Within hybrid DFT (HSE06), Cu4Zn2Si2SeS7 (Pm) is found to have a formation energy of -0.68 eV per atom.
InPbSb2 (R-3m, No. 166) was studied in LAK, where its formation energy equals 0.02 eV per atom.
ordered BeHg0.5Zn0.5S2 (Cm, No. 8) was studied in DFT (r2SCAN), where its formation energy equals -0.82 eV per atom.
Within rVV10, Zn2SeCl2 (P-3m1, No. 164) is found to have a formation energy of -0.89 eV per atom.
Within DFT-LDA, In3GaAl2Sb6 (Pmm2, No. 25) (remark: doubtful: it includes the strain energy of another functional's geometry) is found to have a formation energy of -0.13 eV per atom.
Within hybrid DFT (HSE06), B4NP3 (P3m1, No. 156) (remark: doubtful: it includes the strain energy of another functional's geometry) is found to have a formation energy of -0.29 eV per atom.
Zr2TiNi (P4mm, No. 99) was studied in DFT (PBEsol), where its formation energy equals -0.20 eV per atom.
Within PET-MAD-S 1.6 (machine-learned potential), W2CuPt (P4/mmm, No. 123) is found to have a formation energy of 0.09 eV per atom.